Calculated properties

Crystal  Symmetry  Case  Method  Remark  Result
aluminium  Fm-3m, cubic  Nb–vacancy complex ($\mathrm{Nb_{Al}}$–$\mathrm{V_{Al}}$), in the lowest-energy configuration along its migration path  r²SCAN  the same calculation in PBEsol missed its lab check  algebraically smallest eigenvalue of P$_{ij}$, the elastic dipole tensor (positive if the crystal expands) -3.0 eV; middle principal value of the elastic dipole tensor P$_{ij}$ (positive = expands the crystal) -0.3 eV; elastic dipole tensor, max. principal value (> 0 for expansion) -0.3 eV
amorphous InGaZnO_x (In/Ga/Zn molar ratio 4/2/3)  -  Zn atom (bonded to 4 O at 1.92 to 2.04 Å), defect-free quenched configuration #1  r2SCAN with semicore states  such values missed their lab check; a learned potential made the glass  C_Q(⁶⁷Zn) 17.4 MHz
c-elemental silicon  -  vacancy–F complex ($\mathrm{V_{Si}}$–$\mathrm{F_{i}}$), q = 0, S = 1/2, approximate Cs symmetry  PBEsol on HSE06 geometries  -  N↑ − N↓ summed over all F atoms 0.03 electrons; N↑ − N↓ summed over all Si atoms 0.97 electrons
surface-bound CO on the (111) facet of rhodium  -  cell cross-section 1.01 nm^2  rev-vdW-DF2  the surface itself rearranges; a forced packing, past saturation  work function at an adsorbate density of 16.9 nm⁻² 7.30 eV; mean Bader partial charge summed over each adsorbate, at 16.9 adsorbates per square nanometer -0.17 e